DFT results

crystal	symmetry	functional	σ_abs/V for a small spherical nanoparticle in water at λ = 400–700 nm [μm²/μm³]	σ_abs/V for a small spherical nanoparticle in water at λ = 700–1350 nm [μm²/μm³]
Sc2Mn3Ni	P63/mmc, No. 194	r2SCAN meta-GGA	16	4.6
Au5Bi4	I4/mmm	r2SCAN meta-GGA	12	3.2
La6As3SeS2	C2/m, No. 12	r2SCAN+rVV10	9.4	23
ScInSn2	P4/mmm, No. 123	r2SCAN meta-GGA	12	2.9
CoNiZnGe	F-43m, No. 216	r2SCAN meta-GGA	17	9.2
Zr5AgPb3	P63/mcm, No. 193	r2SCAN meta-GGA	14	5.3
Sr2CaGaO	P4/mmm, No. 123	r2SCAN+rVV10	20	8.3
monoclinic barium iridate	C2/m, No. 12	r2SCAN meta-GGA	8.1	7.3